DFT results

orthorhombic ordered PbTe0.5Se0.5(110) (#26), 16.1 Å film; r2SCAN meta-GGA (remark: doubtful: it includes the strain energy of another functional's geometry); specific surface energy 0.12 J/m2
cubic C3N6Na5 (#229), P replacing C (P_C), 1 in 6; DFT (PBE); substitution energy 1.12 eV
triclinic AlAsGa3In2P5 (#1); DFT-LDA; harmonic mean of the directional hole effective masses 0.186 m0; excess enthalpy over a mechanical mixture of C2 In2Ga3AlAs6 and C2 In2Ga3AlP6 3.842 meV atom⁻¹
hexagonal close-packed zinc; DFT (PBE); N(E) within ~0.2 eV of EF 0.181 states/eV per atom; average vF 14.62 10⁵ m/s
rhombohedral As2PbSi (#160), 2D form, 1 layer; PBE+D3(BJ) (remark: doubtful); VBM depth below vacuum 3.79 eV
monoclinic Pt4S3Se4Te (#6); DFT-LDA; N(E) within ~0.4 eV of EF 0.249 states/eV per atom
trigonal Cl2CuNa (#156); DFT (PBE); volume per atom 24.3 Å3/atom
tetragonal S3Sr2 (#109); r2SCAN meta-GGA; formation enthalpy -1.87 eV per atom
monoclinic C5Hf6 (#12); PET-MAD-S 1.6 (machine-learned potential); B0 183 GPa
trigonal GaSb (gallium antimonide) (#156), neutral Ga-site vacancy (V_Ga), 36-atom cell, Ga-rich; DFT (PBEsol) (remark: doubtful: it includes the strain energy of another functional's geometry); energy of formation 1.87 eV
hexagonal B4CrFe (#187); DFT (PBEsol); lattice parameter along the a axis 2.773 angstrom; lattice parameter c 6.925 angstrom
skippenite (Bi2Se2Te), 2D form, 2 layers; DFT-LDA; electron affinity (EA) 4.87 eV
γ-gallium selenide (#160), 2D form, 1 layer; DFT-LDA; electron affinity (EA) 4.23 eV; vs expt.: GaSe (phase not stated): electron affinity = 3.35 eV
orthorhombic Al2As3Ga(010) (#44), 12.1 Å film; DFT (PBEsol); specific surface energy 0.83 J/m2
orthorhombic AlIn2N5Sc2(010) (#44), 9.2 Å film; DFT-LDA; electron affinity (EA) 3.59 eV
Cl6GeZn, neutral antisite Ge on the Zn sublattice (Ge_Zn) in a sheet, 32-atom cell; DFT (PBE); VBM depth below vacuum 6.77 eV